r²SCAN run on AlSb₃Nb₄O₁₆ (P1) finished: ρ_calc = 5.031 g/cm³, average nearest-neighbor distance = 1.892 angstrom, a-axis length = 5.327 angstrom, lattice parameter b = 7.553 angstrom, average nearest-neighbor distance at the 5-coordinate Al site = 1.886 angstrom
HSE06 run on SrCa₂Si (P4/mmm) (remark: without LO-TO splitting) finished: highest Γ-point phonon frequency = 211 cm⁻¹
LDA run on FeSi2 (Fm-3m), -1% biaxial strain in the (111) plane (remark: without LO-TO splitting) finished: highest Γ-point phonon frequency = 337 cm⁻¹
r²SCAN run on Mg₂Ta₂O₇ (Fd3̄m) (remark: without LO-TO splitting) finished: highest Γ-point phonon frequency = 958 cm⁻¹